Simulation summary

Formula  System  Method  Remark  Shift of the onset of the O K-edge absorption (relative to the same atom without the defect) [eV]  Shift of the centroid of the O K-edge absorption (relative to the same atom without the defect) [eV]
low-density a-InGaZnO4 model with ρ = 5.24 g·cm⁻³  O atom (neighbours Ga at 1.85 Å (which has 4 O), Zn at 1.94 Å (4 O), In at 2.15 Å (4 O); 2.47 Å from the defect) at an O vacancy (charge +2; the missing O was bonded to 1 In, 1 Ga and 1 Zn; nearest metals In at 2.3 Å, Zn at 2.4 Å, Ga at 2.8 Å, In at 3.1 Å and Ga at 3.4 Å)  r2SCAN with half a core hole  such values missed their lab check; a learned potential made the glass  -0.34  -0.14